First-principles data

PBEsol predicts that Zn4La (Cmcm, #63) (shear strain of +1.8% between the [001] and [100] directions) has a computed bandgap of 0.00 eV. PET-OMAD-S (machine-learned potential) gives Ag3AsS4 (I-42m, #121) a lowest zone-centre optic mode frequency (negative when imaginary) of 23.39 cm^-1. r²SCAN+D4 gives C4H11NO2 (P21/c) an effective mass of electrons of 1.14 m_0. MACE-MPA-0 (machine-learned potential) predicts that Li2RbAgTe2 (P4mm, #99) has a volume per atom of 29.3 Å³ per atom.